First-principles data

1. solid C18H45B3N6 (SMILES CC(C)N(B1NB(N(C(C)C)C(C)C)NB(N(C(C)C)C(C)C)N1)C(C)C), molecular crystal (Cc, 2 f.u. per primitive cell): PBE0-D4//rev-vdW-DF2 (remark: the same calculation in rev-vdW-DF2 missed its lab check on differences between like compounds; melting and decomposition are ignored) log10 of the vapor pressure in Pa (25 °C) -1.3, log10 of the vapor pressure in Pa (125 °C) 3.6, log10 of the vapor pressure in Pa (175 °C) 5.2, log10 of the vapor pressure in Pa (225 °C) 6.4, sublimation temperature at a vapor pressure of 1 Torr 362 K
2. solid In2(C4H7O3)2(Me)4 (C4H7O3 has SMILES COC(=O)C(C)[O-]), molecular crystal, space group P21: r²SCAN+rVV10//rev-vdW-DF2 (remark: the same calculation in rev-vdW-DF2 missed its lab check on differences between like compounds; melting and decomposition are ignored) log10 of the vapor pressure in Pa (25 °C) -4.3, log10 of the vapor pressure in Pa (50 °C) -2.4, log10 of the vapor pressure in Pa (100 °C) 0.7, log10 of the vapor pressure in Pa (150 °C) 2.9, sublimation temperature at a vapor pressure of 1 Torr 404 K
3. HgI2(cr), layer structure, SG P42/nmc, 2 f.u./primitive cell: rev-vdW-DF2 (remark: this method missed its lab check on differences between like compounds; melting and decomposition are ignored; the volume may be wrong, to judge by measurements; this functional's sublimation energies depend on the pseudopotentials) log10 of the vapor pressure in Pa (25 °C) -2.0, log10 of the vapor pressure in Pa (100 °C) 1.0, log10 of the vapor pressure in Pa (150 °C) 2.4, log10 of the vapor pressure in Pa (200 °C) 3.5, sublimation temperature at a vapor pressure of 1 Torr 413 K
4. solid Bi(C7H14NS2)3 (C7H14NS2 has SMILES CCCCN(CC)C(=S)[S-]), P-1 molecular crystal with 2 formula units in the primitive unit cell: r²SCAN+rVV10//rev-vdW-DF2 (remark: the same calculation in rev-vdW-DF2 missed its lab check on differences between like compounds; melting and decomposition are ignored; a very soft mode may overstate the entropy and pressure) log10 of the vapor pressure in Pa (25 °C) -22.6, log10 of the vapor pressure in Pa (350 °C) 0.7, log10 of the vapor pressure in Pa (400 °C) 2.3, log10 of the vapor pressure in Pa (450 °C) 3.7, sublimation temperature at a vapor pressure of 1 Torr 667 K
5. solid Re(Et)O3, P21/c molecular crystal with 4 formula units in the primitive unit cell: PBE0-D4//rev-vdW-DF2 (remark: the same calculation in rev-vdW-DF2 missed its lab check on differences between like compounds; melting and decomposition are ignored; this method overstates metal-organics' vapor pressures, on average over tenfold) log10 of the vapor pressure in Pa (-50 °C) -2.5, log10 of the vapor pressure in Pa (0 °C) 0.6, log10 of the vapor pressure in Pa (25 °C) 1.8, log10 of the vapor pressure in Pa (50 °C) 2.8, sublimation temperature at a vapor pressure of 1 Torr 306 K
6. solid form of Ti(C12H23P)2Cl4 containing the C12H23P moiety (SMILES C1CCC(PC2CCCCC2)CC1), P21/c molecular crystal with 2 formula units in the primitive unit cell: PBE0-D4//rev-vdW-DF2 (remark: the same calculation in rev-vdW-DF2 missed its lab check on differences between like compounds; melting and decomposition are ignored; this method overstates metal-organics' vapor pressures, on average over tenfold) log10 of the vapor pressure in Pa (25 °C) -9.3, log10 of the vapor pressure in Pa (275 °C) 4.3, log10 of the vapor pressure in Pa (325 °C) 5.6, log10 of the vapor pressure in Pa (375 °C) 6.7, sublimation temperature at a vapor pressure of 1 Torr 484 K
7. solid Fe(C5H3BrI)(C5H5) (C5H3BrI has SMILES Brc1c[cH-]cc1I), molecular crystal, space group P212121, 4 formula units per primitive cell: PBE0-D4//rev-vdW-DF2 (remark: the same calculation in rev-vdW-DF2 missed its lab check on differences between like compounds; melting and decomposition are ignored; this method overstates metal-organics' vapor pressures, on average over tenfold) log10 of the vapor pressure in Pa (25 °C) 0.0, log10 of the vapor pressure in Pa (50 °C) 1.2, log10 of the vapor pressure in Pa (100 °C) 3.1, log10 of the vapor pressure in Pa (150 °C) 4.6, sublimation temperature at a vapor pressure of 1 Torr 345 K
8. solid Mn(C7H11)(PMe3)(CO)2 (C7H11 has SMILES C=C(C)[CH-]C(=C)C), molecular crystal in the Pnma structure, primitive cell containing 4 formula units: rev-vdW-DF2 (remark: this method missed its lab check on differences between like compounds; melting and decomposition are ignored; this method overstates metal-organics' vapor pressures, on average over tenfold; a very soft mode may overstate the entropy and pressure; this functional's sublimation energies depend on the pseudopotentials) log10 of the vapor pressure in Pa (25 °C) -1.7, log10 of the vapor pressure in Pa (50 °C) -0.3, log10 of the vapor pressure in Pa (100 °C) 2.0, log10 of the vapor pressure in Pa (150 °C) 3.8, sublimation temperature at a vapor pressure of 1 Torr 376 K